First-principles data

compound, space group, case, theory, remark, result
FeNb5, #123, -, HSE06 hybrid DFT, -, density of states within about 0.4 eV of the Fermi level 0.810 states/eV per atom; spin polarisation near the Fermi level 7.59 %; largest spin moment on one atom 2.574 μB
chrome carbide, #63, -, v2-sregTM, -, density of states within about 0.4 eV of the Fermi level 0.782 states/eV per atom
TiMoMn4, F-43m, "Nb substituting for Ti, 1 in 4", SCAN, -, density of states within about 0.4 eV of the Fermi level 1.319 states/eV per atom
D022 titanium trialuminide, -, -, rMS-RPBEl, -, density of states within about 0.4 eV of the Fermi level 0.457 states/eV per atom
AuPd14Nb, #123, "neutral Pd monovacancy (site 2 of 5), 32 atoms/cell", r2SCAN meta-GGA, -, density of states within about 0.4 eV of the Fermi level 1.044 states/eV per atom
InMgLi2, #225, "Ni on the Li site, 1 out of 16", r²SCAN+SOC, -, density of states within about 0.4 eV of the Fermi level 0.293 states/eV per atom
Zn3Ir3Mg2, #38, "neutral Zn monovacancy (12-fold site), 24 atoms/cell", DFT (PBEsol), -, density of states within about 0.4 eV of the Fermi level 0.662 states/eV per atom
TiNb2Hf2C5, #160, "neutral Hf monovacancy (site 2 of 2), 40 atoms/cell", r2SCAN meta-GGA, -, density of states within about 0.4 eV of the Fermi level 0.224 states/eV per atom
SrPd2SnAs, Fmm2, -, r2SCAN meta-GGA, -, density of states within about 0.4 eV of the Fermi level 0.440 states/eV per atom
BaZn2Sb2, I4/mmm, "Te substituting for Sb, 1 in 10", HSE06 hybrid DFT, -, density of states within about 0.4 eV of the Fermi level 0.136 states/eV per atom
Sn4S5, #87, -, revTPSS, -, density of states within about 0.4 eV of the Fermi level 0.400 states/eV per atom
Ni4YbB, #191, "Pd on the Ni site (6-fold site), 1 out of 24", SOGGA, 4f moments left out, density of states within about 0.4 eV of the Fermi level 0.800 states/eV per atom; net spin moment of the cell 0.001 μB; largest spin moment on one atom 0.000 μB
rutile ruthenium dioxide, -, -, r²SCAN+SOC, -, density of states within about 0.4 eV of the Fermi level 0.603 states/eV per atom
SnCuNi2, #123, "neutral Ni monovacancy, 32 atoms/cell", DFT (PBEsol), -, density of states within about 0.4 eV of the Fermi level 0.531 states/eV per atom
MAX-phase InZr2N, -, -, vdW-DF-cx, -, density of states within about 0.4 eV of the Fermi level 0.400 states/eV per atom
CrMo2TaN2, #99, "neutral Cr monovacancy, 24 atoms/cell", HSE06 hybrid DFT, -, density of states within about 0.4 eV of the Fermi level 0.255 states/eV per atom; spin polarisation near the Fermi level -35.78 %; net spin moment of the cell 5.681 μB; largest spin moment on one atom 2.480 μB